{"compound": "Bi3Sb3Se2STe6", "system": "2D sheet, uniaxial strain of +4.5% in the sheet plane, transverse to the shortest primitive vector", "method": "DFT-PBE", "remark": "doubtful", "ionization potential [eV]": 5.87}
{"compound": "MgCdCl4", "system": "2D sheet, uniaxial strain of -1% in the sheet plane, transverse to the shortest primitive vector", "method": "DFT-PBEsol", "ionization potential [eV]": 7.90}
{"compound": "InGaS2", "system": "2D sheet", "method": "DFT-PBE", "remark": "doubtful", "ionization potential [eV]": 6.47}
{"compound": "calcium dichloride", "system": "2D sheet, in-plane strain: +1.2%, biaxial", "method": "DFT (r2SCAN)", "ionization potential [eV]": 8.51}
{"compound": "WMoO6", "system": "2D sheet, in-plane strain: -1%, biaxial", "method": "DFT (LDA)", "remark": "doubtful", "ionization potential [eV]": 8.89}
{"compound": "LaYGeI2", "system": "2D sheet", "method": "HSE03", "remark": "doubtful", "ionization potential [eV]": 4.72}
{"compound": "indium(II) sulfide", "system": "2D sheet, constrained to the InSe lattice", "method": "PW91+SOC", "ionization potential [eV]": 5.71}
{"compound": "molybdenum(IV) sulfide", "system": "2D sheet, uniaxially strained by -1.5% along a shortest lattice vector", "method": "DFT-PBEsol", "ionization potential [eV]": 5.88}
{"compound": "plumbous oxide", "system": "2D sheet", "method": "r2SCAN+rVV10+SOC", "ionization potential [eV]": 5.09}
{"compound": "boron antimonide", "system": "2D sheet", "method": "DFT (LDA)", "ionization potential [eV]": 4.70}
{"compound": "In4Te2SeS", "system": "2D sheet, uniaxially strained by +0.75% along a shortest lattice vector", "method": "r2SCAN+rVV10", "remark": "doubtful", "ionization potential [eV]": 5.60}
{"compound": "MoSeTe", "system": "sheet, +0.75% biaxial strain in its plane", "method": "DFT (LDA)", "remark": "doubtful", "ionization potential [eV]": 5.14}
{"compound": "MoSSe", "system": "2D sheet", "method": "DFT-PBE", "remark": "doubtful", "ionization potential [eV]": 5.90}
{"compound": "gallium monosulfide", "system": "2D sheet, in-plane strain: +1.5%, biaxial", "method": "DFT-PBE", "ionization potential [eV]": 6.15}
{"compound": "GeS", "system": "sheet, +0.5% biaxial strain in its plane", "method": "PBEsol+D3(BJ)", "remark": "doubtful: it relaxed to a cell whose proportions differ from the given one's by over 8%", "ionization potential [eV]": 4.79}
{"compound": "ScSbSeTe2", "system": "sheet, -1.2% biaxial strain in its plane", "method": "revTPSS", "remark": "doubtful", "ionization potential [eV]": 5.68}